Computed values

With PBEsol, we obtain for TiNbSi (space group I4mm) (remark: without LO-TO splitting) a highest phonon wavenumber at q = 0 (without LO–TO splitting) of 300 cm-1.
Calculations on Rb2PdF2Cl2 (space group Pmm2) with PET-MAD-S 1.6 (machine-learned potential) (remark: without LO-TO splitting) yield a highest phonon wavenumber at q = 0 (without LO–TO splitting) of 438 cm-1.